According to r²SCAN, monoclinic Ge1 Hf1 Si3 Ti3 in Pm, monoclinic has a density of states within about 0.4 eV of the Fermi level of 0.358 states/eV per atom.

At the PBE level, CrB-type YSi in Cmcm shows a volume of 21.7 Å³/atom.